| Crystal | Space group | Case | Theory | Remark | Harmonic average of the effective mass of holes over crystal directions [m_e] |
|---|---|---|---|---|---|
| NbTaLi2O6 | R-3, #148 | uniaxial [1-100] strain of -0.75% | GGA-PBE | doubtful | 1.828 |